Formula	Case	Functional	Remark	Result
AlCl2 adsorbed on Co(0001)	-	r²SCAN+rVV10//rev-vdW-DF2	the same calculation in rev-vdW-DF2 missed its lab check; some starts fell apart, so it may be short-lived	formation energy relative to Al(s), HCl(g) and H2(g) -3.65 eV
CHNH2(ads) on the mixed Mo–Si termination of tetragonal MoSi2(110)	-	optB88-vdW//rev-vdW-DF2	the same calculation in rev-vdW-DF2 missed its lab check	reaction energy to form it from the gases CH4, NH3 and H2 0.85 eV
Cp adsorbed on Al/Ir-terminated IrAl(110)	-	RPBE//rev-vdW-DF2	the same calculation in rev-vdW-DF2 missed its lab check	E_f (vs. CH4(g), H2(g)) 6.36 eV
adsorbed H atom on CH2CHCH2-precovered Mo(110), CH2CHCH2 precoverage 1.8 × 10¹⁴ cm⁻²	1.12 nm² cell	optB88-vdW//rev-vdW-DF2	the same calculation in rev-vdW-DF2 missed its lab check on clean surfaces	formation energy with H2(g) as the reference state -0.72 eV; adsorption energy difference from the bare surface (positive if weaker) -0.04 eV